Simulation summary

Crystal & Space group & Case & Theory & Remark & Result \\
\hline
ZrPt2S2Se4 & Cm & Sb substituting for S (next to 1 Pt and 2 Zr), 12.5% Sb & r²SCAN+D3(BJ) & - & net spin moment of the cell 1 μB; largest spin moment on one atom 0.259 μB \\
In$_{6}$GaAs$_{7}$ & Cm & Pb$_{In}$ center (site 6 of 6), on 1 of 18 sublattice sites & rMS-RPBEl & doubtful: it includes the strain energy of another functional's geometry & substitution energy 1.0 eV \\
WPt$_{3}$ & P6$_{3}$/mmc & - & LDA & doubtful: it includes the strain energy of another functional's geometry & energy of formation -0.2 eV/atom \\
NaSrTa$_{2}$O$_{6}$ & Cmmm & neutral Va$_{Ta}$ center, supercell of 30 atoms & HSE03+SOC & - & density of states within about 0.4 eV of the Fermi level 0.435 states/eV per atom \\